Calculated properties

Q: What does PBEsol give for NaAgSe in Cmme?
A: The Debye temperature from elastic constants is 116.1 K.

Task: estimate the PET-MAD-S 1.6 (machine-learned potential) result for InGa₄AlAs₆ in No. 25.
Answer: formation enthalpy -0.5 eV per atom

Task: estimate the HSE06 result for CrAlF₆ in No. 225.
Answer: calculated energy band gap 5.3 eV

Task: estimate the r2SCAN result for Ti15Ru in Pm-3m.
Answer: ρ 5.029 g/cc, mean nearest-neighbour (NN) spacing 2.711 Å, lattice parameter along the a axis 6.467 Å and d_avg (Ti site to first-shell neighbours) 2.936 Å